transition-state theory on r2SCAN+rVV10 run on α-cristobalite SiO2(101) surface with 4.9 OCH3 groups per nm², reaction MoOCl4 → MoOCl4* (with its Mo=O added across a bond of the surface's Si, which opens), 1.63 nm² cell, gas at 10 Pa (remark: this method missed its lab check on sticking probabilities; with estimated vibrations) finished: log10 of the pre-exponential factor for the reaction from the adsorbed state in s⁻¹ at 250 °C = 11.8, lg(k/s⁻¹) for the reaction starting from the adsorbed state, 250 °C = -17.1
transition-state theory on r2SCAN+rVV10 run on amorphous HfO2 with 6.7 OH per nm², reaction [C4H9S]* + ZnEt2 → Et* + [C4H9S]ZnEt (ZnEt2 = diethylzinc) at a full inhibitor layer of butanethiol (bound by BuSH + OH* → C4H9S* + H2O; 3.3 per nm²), 1.19 nm² cell, gas at 10 Pa (remark: not checked against measurements; from a constrained structure, not a true saddle; one patch of a glass that a learned potential made; the constraint may raise the top; with estimated vibrations) finished: log10 of the pre-exponential factor for the reaction from the adsorbed state in s⁻¹ at 250 °C = 13.2, lg(k/s⁻¹) for the reaction starting from the adsorbed state, 250 °C = 7.2
transition-state theory on r2SCAN+rVV10 run on amorphous WO3 with 4.1 OH per nm² (a model of tungsten's native oxide), reaction O-[C6H11]* + Ru(EtCp)2 → O-Ru(EtCp)* + [C6H11]EtCp (Ru(EtCp)2 = bis(ethylcyclopentadienyl)ruthenium) at a full inhibitor layer of 3-hexyne (bound by hexyne + H* → C6H11*; 2.7 per nm²), 1.46 nm² cell, gas at 10 Pa (remark: not checked against measurements; a surface atom is drawn up, over an unknown barrier; from a constrained structure, not a true saddle; one patch of a glass that a learned potential made; with estimated vibrations) finished: log10 of the pre-exponential factor for the reaction from the adsorbed state in s⁻¹ at 250 °C = 13.2
transition-state theory on r2SCAN+rVV10 run on Ir (111), bare, reaction HfCp(NMe2)3 → Hf(NMe2)3* + C5H5* (HfCp(NMe2)3 = (cyclopentadienyl)tris(dimethylamido)hafnium), 1.02 nm² cell, gas at 10 Pa (remark: this method missed its lab check on sticking probabilities; crowded by its periodic images; the adsorbed molecule has a nearly broken bond; with estimated vibrations) finished: log10 of the pre-exponential factor for the reaction from the adsorbed state in s⁻¹ at 250 °C = 13.4, lg(k/s⁻¹) for the reaction starting from the adsorbed state, 250 °C = -4.7
transition-state theory on r2SCAN+rVV10 run on Ru (0001), bare, reaction [C4H9S]* + Ru(acac)3 → acac* + [C4H9S]Ru(acac)2 (Ru(acac)3 = tris(acetylacetonato)ruthenium) at a full inhibitor layer of butanethiol (bound by BuSH → C4H9S* + ½ H2; 5.7 per nm²), less one molecule per cell,, 1.57 nm² cell, gas at 10 Pa (remark: not checked against measurements; a structure isn't fully relaxed; a surface atom is drawn up, over an unknown barrier; from a constrained structure, not a true saddle; with estimated vibrations) finished: log10 of the pre-exponential factor for the reaction from the adsorbed state in s⁻¹ at 250 °C = 8.6, lg(k/s⁻¹) for the reaction starting from the adsorbed state, 250 °C = -51.9
transition-state theory on r2SCAN+rVV10 run on Cu (111), bare, reaction HfCp(OMe)3 → Hf(C5H5)(OMe)2* + OMe* (HfCp(OMe)3 = (cyclopentadienyl)trimethoxohafnium) at a full inhibitor layer of aniline (bound by aniline → C6H6N* + ½ H2; 5.4 per nm²), 1.48 nm² cell, gas at 10 Pa (remark: not checked against measurements; a structure isn't fully relaxed; a surface atom is drawn up, over an unknown barrier; from a constrained structure, not a true saddle; with estimated vibrations) finished: log10 of the pre-exponential factor for the reaction from the adsorbed state in s⁻¹ at 250 °C = 10.5, lg(k/s⁻¹) for the reaction starting from the adsorbed state, 250 °C = -21.0
transition-state theory on r2SCAN+rVV10 run on W (110), bare, reaction MoCl5 → MoCl4* + Cl* at a full inhibitor layer of (3-aminopropyl)triethoxysilane (bound by APTES → SiC7H18NO2* + C2H5O*; 1.3 per nm²), less one molecule per cell,, 1.48 nm² cell, gas at 10 Pa (remark: not checked against measurements; with estimated vibrations) finished: log10 of the pre-exponential factor for the reaction from the adsorbed state in s⁻¹ at 400 °C = 13.2, lg(k/s⁻¹) for the reaction starting from the adsorbed state, 400 °C = 12.3
transition-state theory on r2SCAN+rVV10 run on bare TiN(100), reaction [C8H18O3P]* + Ru(tmm)(CO)3 → [C8H18O3P]Ru(tmm)(CO)2* + CO (Ru(tmm)(CO)3 = tricarbonyl(trimethylenemethane)ruthenium) at a full inhibitor layer of octylphosphonic acid (bound by OctPO3H2 → PC8H18O3* + ½ H2; 5.0 per nm²), less one molecule per cell,, 1.78 nm² cell, gas at 10 Pa (remark: not checked against measurements; from a constrained structure, not a true saddle; its electronic state is in doubt; with estimated vibrations) finished: log10 of the pre-exponential factor for the reaction from the adsorbed state in s⁻¹ at 250 °C = 11.3, lg(k/s⁻¹) for the reaction starting from the adsorbed state, 250 °C = -25.1